DFT results

r²SCAN+rVV10 run on OH- and H-passivated Ge(100)-2×1 (one of each per dimer, OH lining one side of the row and H the other), Al atom (in C2H6Al; bonded to 2 C, and to 2 O of the surface) of the adsorbed product of the step O-H* + AlMe3 → O-AlMe2* + CH4, adsorption density 0.78 nm⁻² (remark: the product may have lower forms) finished: Al-C bond distance = 1.96 Å, length of the shortest bond from aluminum to surface oxygen = 1.76 Å, d_max(Al–O_surf) = 1.97 Å, height h above the top non-H atom of the adsorbate-free slab = 1.0 Å
r²SCAN+rVV10 run on bare Al(111) slab, Al atom (in CH3Al; bonded to C, and to 3 Al of the surface) of the adsorbed product of the step AlMe2* → AlMe* + Me* (earlier: AlMe3 monomer dissociates at its bond to Me), adsorption density 0.91 nm⁻² (remark: the product may have lower forms) finished: Al-C bond distance = 1.95 Å, shortest bond length Al-Al (to the surface) = 2.61 Å, longest bond length Al-Al (to the surface) = 2.62 Å, height h above the top non-H atom of the adsorbate-free slab = 1.9 Å
r²SCAN+rVV10 run on a-Ta2O5 (4.7 OH/nm²), Al atom (in CH3AlCl; bonded to C and Cl, and to 3 O of the surface) of the adsorbed product of the step O-H* + AlMe2Cl → O-AlMeCl* + CH4, adsorption density 0.79 nm⁻² (remark: one small patch, and a learned potential made the glass; the surface is metastable, as it has a lower form; the product may have lower forms) finished: Al-C bond distance = 1.96 Å, Al-Cl bond distance = 2.21 Å, length of the shortest bond from aluminum to surface oxygen = 1.90 Å, d_max(Al–O_surf) = 1.97 Å, height h above the top non-H atom of the adsorbate-free slab = 0.0 Å